Simulation summary

r2SCAN+rVV10 run on wurtzite Al0.67Sc0.33N(0001) capacitor with short-circuited Pt(111) electrodes, 8 cation planes thick, ordered alloy with zigzag chains of the rarer cation, fcc Pt strained to fit the film, abrupt single-domain model, with 1/3 N removed for each outermost cation at its top interface (remark: not checked against measurements; such voltages were far off in lab checks, mostly with the wrong sign) finished: internal bias voltage at zero displacement field (top minus bottom electron barrier height) = -0.99 V